Calculated properties

aminated (001) surface of monoclinic HfO₂ with 3.8 bridging NH₂ and 3.8 bridging OH groups per nm², F atom (bonded to 2 Hf of the surface) of reacted HF (split into F (on Hf) and H (on N)), θ = 0.95 nm⁻²
functional: HSE06 ΔSCF on r²SCAN+rVV10 geometries
remark: its lab check passed, but had no case like this; the surface is metastable, as it has a lower form; other products may be lower
binding energy E_b of the fluorine 1s level with respect to the vacuum level of the surface without adsorbates (calibrated to one measured line): 689.25 eV